1. alpha-GaN, F_i–As_N pair, charge 0, spin 1/2, about Cs symmetry, nucleus: N with 4 Ga at 1.92 to 1.98 Å, 3.17 Å from the atom with the most spin: HSE06 (remark: this charge is never the stable one) integrated p spin density inside the atomic PAW sphere 0.071 electrons
2. an extra N atom in amorphous Ir45Ta55, in one cell, at the highest saddle of the easiest endless path, with nearby atoms Ta 2.02, Ta 2.07, Ir 2.19, Ir 2.20, Ta 2.58 Å away, without zero-point energy: RPBE on rescaled r²SCAN geometries (remark: not checked against measurements; for H in metallic glasses such barriers are mostly above the measured ones; a learned potential made the glass) per-atom permeation barrier relative to gaseous N2 0.56 eV, activation barrier for diffusion 2.10 eV
3. gaseous CrO2(OiPr)2, name: diisopropoxodioxochromium: r²SCAN-D4//ωB97X-D3(BJ) (remark: not checked against measurements; the double hybrid and the other functionals disagree) vertical ionization potential 9.62 eV, electron affinity (vertical) 1.20 eV, adiabatic electron affinity 2.15 eV, E(neutral) − E(anion) at the anion's equilibrium geometry 2.79 eV
4. fluorinated α-Al2O3(1-102), with 8.2 terminal F and 8.2 bridging F per nm², etch step *AlF + *O + HCl(g) → *AlF-Cl + *O-H (HCl splitting its H-Cl bond), at a site with one Al that starts bonded to O at 1.83, O at 1.85, O at 1.88, O at 1.94, O at 2.00 and F at 1.93 Å, 1.22 nm² cell: HSE06-D3(BJ)//r²SCAN+rVV10 (remark: not checked against measurements; the surface is metastable, as it has a lower form) energy of adsorption before reaction (negative = favourable) -0.34 eV
5. monoclinic ZrO2, point defect N_O, on the O site with 3 Zr neighbours at a mean 2.09 Å, net spin 1 μB at charge 0 and 0 μB at charge -1, in a metastable form at charge -1: DD-r²SCAN (remark: one charge is never the lowest (negative U); such barriers missed their lab check, and real ones can be far lower) classical electron capture barrier at charge 0 from the configuration coordinate diagram 1.27 eV, Marcus barrier for electron capture in charge state 0 1.12 eV
6. SiH2Cl2 adsorbate on the clean (111) surface of silver, coverage 0.87 per nm², intact: rev-vdW-DF2 (remark: the same calculation in r2SCAN+rVV10 missed its lab check) E_slab+ads − E_slab − E_ads,free -0.35 eV
7. hafnon (HfSiO4), La_Hf–Al_Si pair, charge -1, spin 1/2, about C1 symmetry, nucleus: Al with 4 O at 1.69 to 1.75 Å, part of the defect, 1.75 Å from the atom with the most spin: HSE06 (remark: the isotropic part lacks core polarization) isotropic ²⁷Al HFCC -26.3 MHz, ²⁷Al dipolar hyperfine coupling b (A_∥ = a_iso + 2b) 1.18 MHz
8. GaAlAs2 (P-4m2) with Be on 6.25% of the Ga sites (6.8×10²⁰ cm⁻³), ordered alloy, periodic array of neutral dopants, at the undoped r2SCAN lattice, no spin-orbit coupling: HSE06 on r²SCAN geometries (remark: this method missed its lab check) energy upshift ΔE of the fundamental absorption edge 0.256 eV, m*_h,opt 0.470 m0, bare free-carrier plasmon energy 1.42 eV
9. Q³ α-cristobalite SiO2(101) surface (4.9 SiOH nm⁻²), band of the symmetric C-H stretch of CH3 bonded to N (5 modes per cell) at the reacting site after the step La-O-H* + Hf(NMe2)4 → La-O-Hf(NMe2)3* + HNMe2 (earlier: LaCp3 binds at O-H and loses Cp as CpH, then H2O replaces the grafted group's Cp with OH, releasing CpH (twice)), 1.6 nm² cell: PBEsol (remark: another conformer than in r2SCAN+rVV10; other bonds also changed, which the equation doesn't show; the product may have lower forms) average length of the stretching bonds 1.112 angstrom
10. amorphous 1:3:6 indium-gallium-zinc oxide, Zn atom (bonded to 4 O; 2.60 Å from the defect) at an O vacancy holding one H (charge -1; as H on metal; the missing O was bonded to 1 In, 1 Ga and 2 Zn; nearest metals Zn at 1.6 Å, Zn at 1.8 Å, Ga at 2.2 Å, In at 2.3 Å and Zn at 2.6 Å): HSE06 on r²SCAN geometries (remark: such values missed their lab check; a learned potential made the glass; it may ionize in a larger cell; metals trap two of the electrons, and in HSE06 such forms are almost never as stable as charge +1) ⁶⁷Zn quadrupole coupling constant (C_Q) 18.0 MHz
11. (Zn, Zr)-codoped Al0.75Sc0.25N in the rocksalt structure (2.08% and 2.08% of cation sites, respectively), stress-free, one quasi-random Al34Sc12ZrZnN48 cell: r²SCAN+rVV10 effective coordination number (ECN) of Zr 5.9, mean interatomic distance from Zr to its bonded neighbors 2.142 angstrom, effective coordination number (ECN) of N 5.8, mean interatomic distance from N to its bonded neighbors 2.085 angstrom
12. rhombohedral LAO in R3̄c, bismuth substitutional on aluminum, net magnetization 0 μB (q = +2), 1 μB (q = +1): DD-r²SCAN (remark: one charge is never the lowest (negative U); such barriers missed their lab check, and real ones can be far lower) classical electron capture barrier at charge +2 from the configuration coordinate diagram 0.21 eV, Marcus barrier for electron capture in charge state +2 0.26 eV, classical barrier for hole capture at charge state +1 (configuration-coordinate diagram) 1.20 eV, activation barrier for capture of a hole at charge +1, Marcus model 0.82 eV
13. •As≡Ga3 dangling bond with an added H, near the interface of HfO2 on GaAs(110), 1.1 Å into the GaAs from interface 2, the lower (110) face of GaAs against HfO2: HSE06 (remark: one site in one model; a lower structure may be missing; not checked against measurements) E_pass (vs. H2 molecules, E_F at GaAs midgap, exothermic if negative) -0.23 eV
14. monoclinic HfO2 in P21/c, no. 14, N_i–Ti_Hf pair, net spin 0 μB at charge +3 and 1 μB at charge +2, in a metastable form at charge +2: HSE06 (remark: it has rearranged away from the named sites) (+2/+3) thermodynamic transition level above the valence band edge 3.20 eV, (+2/+3) thermodynamic transition level below the conduction band edge 2.52 eV
15. wurtzite BeO in P63mc, no. 186, point defect Na_i, in the lowest form on its migration path: HSE06 (remark: not checked against measurements) lowest principal value of the defect elastic dipole, q = +1, Fermi energy at the valence-band maximum (expansion positive) 15.2 eV, middle of the three eigenvalues of the elastic dipole P, charge state q = +1, Fermi level pinned at the VBM, P > 0 for expansion 15.6 eV, P_max(q = +1, E_F = E_VBM), largest eigenvalue of the elastic dipole tensor (positive = expansion) 29.9 eV
16. solid Gd(C11H21Si2)3 (C11H21Si2 has SMILES C[Si](C)(C)c1cc[c-]([Si](C)(C)C)c1), molecular crystal, space group P21/c, 4 formula units per primitive cell, hypothetical packing copied from the Y analogue: rev-vdW-DF2 average Gd-C bond distance 2.723 angstrom, smallest intermolecular C–H separation 2.69 angstrom, closest approach of hydrogen atoms in different molecules 2.26 angstrom, closest approach of carbon atoms in different molecules 3.48 angstrom
17. silicon (001) (clean, 2x1 reconstruction), band of the twist of BH2 bonded to Si and Sn (mixed with the bend of SiH bonded to B, two Si and Sn; one mode per cell) at the reacting site after the step BH3(g) → BH2* + H* (at the two atoms of one dimer (bare Si and bare Sn)), 2.4 nm² cell: PBEsol (remark: not checked against measurements; the product may have lower forms) infrared intensity per cell for polarization perpendicular to the surface 0.0 km/mol
18. hexagonal MoP in P-6m2, no. 187, freestanding 1.13-nm-thick (11-20)-oriented thin film, 7 atomic layers, with 5.6 N atoms/nm² adsorbed in an ordered layer on the top face, 300 K, current along [0001]: PBEsol on rescaled r²SCAN geometries (remark: not checked against measurements; functionals differ widely on its moments) Sharvin conductance per unit width 7.05 G₀/nm, conductance per unit cross-section in the ballistic limit 0.486 ×10¹⁵ S/m², ballistic conductance per area normalized to the bulk value 0.640, bulk-normalized conductivity (CRTA, same τ as bulk) 0.234
19. iron solute at the Σ11[1-10](113) symmetrical tilt grain boundary in face-centered cubic copper, one solute atom per 0.85 nm²: PBEsol (remark: only its sign in r2SCAN was checked against measurements) effect of solute on work of separation, per solute atom, Rice-Wang (positive = cohesion-enhancing, negative = embrittling), without solute rearrangement to other surface sites 0.39 eV
20. wurtzite AlN, V_N–B_Al pair, charge +2, spin 1/2, about Cs symmetry, nucleus: Al with 4 N at 1.88 to 1.98 Å, 3.09 Å from the atom with the most spin: HSE06 (remark: the isotropic part lacks core polarization) smallest-magnitude principal value of the ²⁷Al hyperfine tensor 6.44 MHz, intermediate-magnitude principal value of the ²⁷Al hyperfine tensor 6.45 MHz, largest-magnitude principal component of A(²⁷Al) 7.50 MHz
21. clean (111) surface of iridium, band of the bend of IrH bonded to 9 Ir (the higher in wavenumber of 2 such; one mode per cell) at the reacting site before the step Me* + H* → CH4 (earlier: CH4 dissociates at a bond to H), 1.0 nm² cell: r²SCAN+rVV10 (remark: such values missed their lab check in r2SCAN+rVV10) harmonic frequency 460 1/cm, ν̃_harm with H replaced by ²H 327 1/cm
22. reaction HfCp2Cl* → HfCp2* + Cl* on Hf/N-terminated HfN(100): harmonic transition-state theory on RPBE//rev-vdW-DF2 log10 of the forward rate coefficient in s⁻¹ at 200 °C 7.3, log10 of the forward rate coefficient in s⁻¹ at 300 °C 8.2, log10 of the forward rate coefficient in s⁻¹ at 400 °C 8.9, log10(k_rev/s⁻¹) at 300 °C, per site at unit coverages 5.5
23. 4H-SiC in P63mc, Si on C's site next to Ti on Si's site, 4H polytype, charge -1, spin 1/2, on the quasi-cubic site of C and the quasi-cubic site of Si, about Cs symmetry, nucleus: Ti with 4 C at 1.98 to 2.36 Å and 3 Si at 2.35 to 2.64 Å, part of the defect and with the most spin: HSE06 (remark: transition-metal guests' couplings missed their lab check; much of the isotropic part may be the PAW potential's error; the orbital term is left out, and may be large) ⁴⁷Ti hyperfine matrix eigenvalue with the smallest absolute value 12.1 MHz, intermediate-magnitude principal value of the ⁴⁷Ti hyperfine tensor 12.4 MHz, ⁴⁷Ti hyperfine matrix eigenvalue with the largest absolute value 41.6 MHz, a_iso^core(⁴⁷Ti) 35.5 MHz
24. amorphous Ga-Zn mixed oxide with a molar Ga-to-Zn ratio of 5:1, O atom (bonded to 3 Ga at 1.85 to 1.91 Å) (the higher in coupling of 2 such), defect-free, quenched sample 5: LAK on r²SCAN geometries (remark: such values missed their lab check; a learned potential made the glass) electric quadrupole coupling constant C_Q of the O-17 nucleus 5.97 MHz